First-principles data

Task: estimate the r²SCAN+rVV10 result for an antiparallel bilayer of H-WTe2 on HfS2 in AbC CbC stacking (site letters run upward, cations lowercase and anions uppercase, layers constrained to equal in-plane lattice constants) (remark: not checked against measurements; rough, as the gap is nearly or fully closed).
Answer: energy relative to AbC AcA stacking 79.66 meV per unit cell, perpendicular distance between facing atomic planes of neighbouring layers 3.864 Å and electrostatic potential of the top vacuum region relative to the bottom one 283.0 mV

Task: estimate the RPBE result for a single Pt adatom on the Ag(100) surface (remark: the same calculation in r2SCAN+rVV10 missed its lab check on metal adatoms).
Answer: energy of adsorption from the free atom (negative for stable adsorption) -3.691 eV

Q: What does HSE06 on r²SCAN geometries give for an O atom (bonded to 2 In and 1 Ga; 2.56 Å from the defect) at an O vacancy holding two H (charge 0; as two H on metals; the missing O was bonded to 2 In and 1 Ga; nearest metals Ga at 2.0 Å, In at 2.0 Å, In at 2.2 Å, Ga at 3.2 Å and Ga at 3.4 Å) in amorphous InGaZnO_x (In/Ga/Zn molar ratio 3/2/1) (remark: such values missed their lab check; a learned potential made the glass)?
A: The ¹⁷O quadrupole coupling C_Q (eQV_zz/h) is 4.76 MHz.

Q: What does HSE06 hybrid DFT give for a lutetium–silicon defect pair (LuHf–SiHf) in baddeleyite-type hafnia (most stable geometry for each charge state) (remark: not checked against measurements)?
A: The V_rel (q = -1, EF = VBM) is 5.3 Å³, the relaxation volume of the defect with charge -1, electron chemical potential at the CBM is 5.2 Å³, the biaxial strain coefficient of the formation energy ((001) plane, tensile strain positive) in charge state -1, Fermi energy at the valence-band maximum is -44 meV/% and the ∂E_form/∂ε for [100] uniaxial loading with free lateral relaxation, tensile strain positive, charge -1, Fermi energy at the VBM is -115 meV/%.

Q: What does HSE06-D3(BJ)//r²SCAN+rVV10 with a ωB97M-V cluster correction give for the reaction N-H* + Ge(NMe2)4 → N-Ge(NMe2)3* + HNMe2 (first ligand exchange) on β-Si3N4(0001) with 6.0 NH2 and 6.0 NH per nm² (1.50 nm² cell) (remark: r2SCAN+rVV10 missed its lab check on barriers)?
A: The energy barrier relative to the adsorbed reactants is 2.09 eV, the E(TS) − E(separated reactants) is 1.32 eV, the ΔE‡_rev (adsorbed products → TS) is 2.16 eV and the effective activation barrier E_eff (maximum height of any state above any preceding state, desorption included) is 2.09 eV.

Task: estimate the rev-vdW-DF2 result for CHCCHO* + O* → CHCCO* + OH* on Rh(100).
Answer: C–H distance in the transition state, breaking bond 1.39 Å, r(H···O) of the newly forming bond in the transition structure 1.20 Å, modulus of the imaginary harmonic frequency of the transition structure on a rigid slab 1234 cm^-1, q_Bader(ads) at the TS -0.92 e and change in forward activation energy on including zero-point energy -0.14 eV

Q: What does r²SCAN+rVV10 give for an N atom (bonded to 2 C and Ti, and to W of the surface; one of 3 alike) of intact adsorbed Ti(NMe2)4 on adsorbate-free W(110) (coverage = 0.88/nm2) (remark: at best metastable, as a reacted form is lower)?
A: The r(N-C) is 1.47 Å, the r(N-Ti) is 2.07 Å, the length of the N-W bond to the substrate is 2.24 Å and the vertical distance above the highest heavy atom of the adsorbate-free surface is 2.4 Å.

Task: estimate the HISS result for a Ga vacancy near the interface of SiO2 on the polar faces of GaN (1.2 Å into the GaN from interface 2, the N face, (000-1), of GaN against SiO2, at a site bonded to 4 N) (remark: one site in one model; the defect moves or rebonds away from this site; not converged with the cell's size; an unsure charge correction; the same calculation in HSE06 missed its lab check).
Answer: effective U for charge state -2 0.23 eV

Q: What does r²SCAN ΔSCF on HSE06 geometries give for a Si atom (bonded to 1 H at 1.49 Å, 1 O at 1.68 Å, 1 Si at 2.34 Å and 1 Ge at 2.42 Å; bonded to the added H; 0.3 Å into the Si0.75Ge0.25 from the Si0.75Ge0.25/SiO2 interface at the channel's upper face) at an O vacancy with added H and OH (charge 0; 0.2 Å into the amorphous SiO2 from the Si0.75Ge0.25/SiO2 interface at the channel's upper face) in a stack of HfO2/SiO2 on strained Si0.75Ge0.25(001) lattice-matched in plane to Si (remark: atoms' shifts narrowly missed their lab check; one small model of the interface; the alloy is an ordered stand-in; the frozen core made Si's shifts 12% too large in test molecules)?
A: The defect-induced shift in the Si 2p binding energy of the same atom is -0.74 eV.

Task: estimate the PBEsol ΔSCF on r²SCAN+rVV10 geometries result for a surface Ga atom (bonded to 4 O; 4.7 Å below the adsorbate-free surface's top heavy atom) beside the adsorbed product of the step O-Sn(OMe)3* + H2O → O-Sn(OH)(OMe)2* + MeOH (earlier: Sn(OMe)4 monomer binds at O-H and loses OMe as MeOH) on amorphous InGaZnO4 with 6.9 OH groups/nm² (coverage = 0.86/nm2) (remark: its lab check passed, but had no case like this; one small patch, and a learned potential made the glass; the surface is metastable, as it has a lower form; the product may have lower forms).
Answer: ΔEB(Ga 2p3/2) relative to the substrate line -0.03 eV

Task: estimate the r²SCAN on r²SCAN+rVV10 geometries result for a Si atom (bonded to 2 H and 2 N, and to O of the surface) of intact adsorbed SiH2(NEt2)2 on pristine (-111) facet of m-ZrO2 (coverage = 0.75/nm2).
Answer: net Bader charge of the silicon atom in the ground state 2.96 e, Bader charge on core-ionised Si, counting the hole's positive charge 2.57 e and Bader electrons gained by the adsorbate upon core-hole creation (overestimates the charge transfer) 0.32

Q: What does optB88-vdW//rev-vdW-DF2 give for (CH3)2NNH2 adsorbed on Ir(111) precovered with 2.5 Me-amd per nm² (1.61 nm² cell, Me-amd: N,N'-dimethylacetamidinate) (remark: the same calculation in rev-vdW-DF2 missed its lab check on clean surfaces)?
A: The adsorption energy (negative values indicate binding) is -1.13 eV.

Task: estimate the DFT-LDA result for La,Y-codoped polar orthorhombic (Pca2_1) Hf0.5Zr0.5O2 with La on 6.25% and Y on 6.25% of the cation sites and compensating vacancies on 3.12% of the O sites (fully relaxed, single Hf14Zr14La2Y2O62 SQS).
Answer: εr^S (static, mean) 24.7, long-axis (a) static dielectric constant, strain-clamped 21.5, static dielectric constant along b at fixed strain 25.5 and εcc(0) at fixed strain, c being the polar axis 27.2

Q: What does rev-vdW-DF2 give for an ordered monolayer of the thiol C10H5F17S (R-SH → RS* + H*, R = 1H,1H,2H,2H-perfluorodecyl, H* on a surface anion) on bare β-Ga2O3(010) (2.91 molecules per nm², 2 per cell) (remark: this kind of calculation missed its lab check; such tilts were far too large)?
A: The average chain tilt angle with respect to the surface normal is 44.5 °.

Q: What does r2SCAN meta-GGA give for cubic gallium antimonide [F-43m] (tensile axis ∥ [100], all other σij = 0) (remark: not checked against measurements)?
A: The engineering strain corresponding to the ideal tensile strength is 27.5 %.

Q: What does r2SCAN meta-GGA give for Si on La's site next to interstitial H in hexagonal La2O3 [P-3m1] (charge 0, Cs symmetry, local vibrational mode: the 3rd highest of 7, shared by the defect's H and Si) (remark: its lab check passed, but had no case like this)?
A: The harmonic vibrational frequency is 886 cm^-1, the ω_harm (70-site cell, 1 k-point) is 872 cm^-1, the harmonic LVM frequency ω after D-for-H substitution at the defect is 880 cm^-1, the harmonic wavenumber for ²⁸Si → ³⁰Si isotopic substitution at the Si atom of the defect is 875 cm^-1 and the ¹⁸O-labelled mode wavenumber in the harmonic approximation (label replacing one ¹⁶O at 1.65 Å from the Si of the defect) is 871 cm^-1.